Computed values

Calculations on the reaction O-H* + Hf(OtBu)4 → O-Hf(OtBu)3* + tBuOH (Hf(OtBu)4 = tetrakis(tert-butoxo)hafnium) at a full inhibitor layer of (dimethylamino)trimethylsilane (bound by SiMe3(NMe2) + H* → SiC3H9* + C2H7N; 2.5 per nm²) on amorphous HfO$_2$ with 6.7 OH per 100 Å² of surface (1.19 nm² cell, gas at 10 Pa) with transition-state theory on rev-vdW-DF2//r2SCAN+rVV10 (remark: not checked against measurements; a surface atom is drawn up, over an unknown barrier; an unconfirmed saddle; crowded by its periodic images; one patch of a glass that a learned potential made; the top may be a constrained point on the way into the layer; with estimated vibrations) yield a lg(r$_{net}$ / s⁻¹) per site, competing pathways excluded, T = 150 °C of -15.3, a lg(r$_{net}$ / s⁻¹) per site, competing pathways excluded, T = 250 °C of -13.7 and a lg(r$_{net}$ / s⁻¹) per site, competing pathways excluded, T = 350 °C of -12.5.